When Ge-site-doped SiGe (F-43m) with 2.2×10²⁰ In atoms per cm³ (0.926% of that sublattice) (ordered alloy, periodic array of neutral dopants, at the undoped r2SCAN lattice, no spin-orbit coupling) is calculated with LAK on r2SCAN geometries (remark: not checked against measurements), the E_VBM − E_F (pristine host, rigid bands, equal hole concentration) is 0.134 eV and the D(E_F) for rigid bands of the pure host at matched hole density is 2.5e+21 per eV per cm³.
We ran r²SCAN on crystalline silicon (Fd-3m) with 7.7×10²⁰ cm⁻³ of aluminum impurities occupying 1.56% of the lattice sites (periodic array of neutral dopants, at the undoped r2SCAN lattice, no spin-orbit coupling) (remark: not checked against measurements) and found that its E_V − E_F (undoped host with the same number of holes in jellium) is 0.257 eV.
When 2H-MoSe2 (P63/mmc) with V on 3.12% of the Mo sites (5.0×10²⁰ cm⁻³) (bulk layered crystal, periodic array of neutral dopants, at the undoped r2SCAN+rVV10 lattice, no spin-orbit coupling) is calculated with r2SCAN on r2SCAN+rVV10 geometries (remark: not checked against measurements; the sampled k-points may miss some valleys), the E_V − E_F (undoped host with the same number of holes in jellium) is 0.239 eV.
When Ge-doped GaAs (F-43m, 6.25% of As sites substituted, 1.4×10²¹ cm⁻³) (periodic array of neutral dopants, at the undoped r2SCAN lattice, no spin-orbit coupling) is calculated with TASK on r2SCAN geometries (remark: not checked against measurements), the E_VBM − E_F is 0.326 eV and the depth of the Fermi level below the CBM is 1.801 eV.
We ran TASK on r2SCAN geometries on Si3Ge (P-4m2) with In on 1.04% of the Si sites (3.8×10²⁰ cm⁻³) (ordered alloy, periodic array of neutral dopants, site beside 2 Si and 2 Ge, at the undoped r2SCAN lattice, site symmetry mm2, no spin-orbit coupling) (remark: not checked against measurements; another form is close in energy, and other methods may prefer it) and found that its E_VBM − E_F is 0.186 eV and its depth of the Fermi level below the CBM is 0.834 eV.
We ran r²SCAN on crystalline germanium (Fd-3m) with 8.1×10²⁰ cm⁻³ of indium impurities occupying 1.85% of the lattice sites (periodic array of neutral dopants, at the undoped r2SCAN lattice, no spin-orbit coupling, conduction band edge taken at L) (remark: not checked against measurements) and found that its E_VBM − E_F (pristine host, rigid bands, equal hole concentration) is 0.364 eV and its D(E_F) for rigid bands of the pure host at matched hole density is 3.7e+21 per eV per cm³.
We ran LAK on r2SCAN geometries on 4H-SiC:In (P63mc, [In] = 1.0×10²¹ cm⁻³, 2.08% of Si sites) (periodic array of neutral dopants, site beside 4 C (hexagonal), at the undoped r2SCAN lattice, site symmetry 3m, no spin-orbit coupling) (remark: not checked against measurements; another form is close in energy, and other methods may prefer it) and found that its E_V − E_F (undoped host with the same number of holes in jellium) is 0.165 eV.
We ran LAK on r2SCAN geometries on In-site-doped InAs (F-43m) with 5.6×10²⁰ Cd atoms per cm³ (3.12% of that sublattice) (periodic array of neutral dopants, at the undoped r2SCAN+rVV10 lattice, no spin-orbit coupling) (remark: not checked against measurements) and found that its E_VBM − E_F (pristine host, rigid bands, equal hole concentration) is 0.176 eV and its D(E_F) for rigid bands of the pure host at matched hole density is 4.9e+21 per eV per cm³.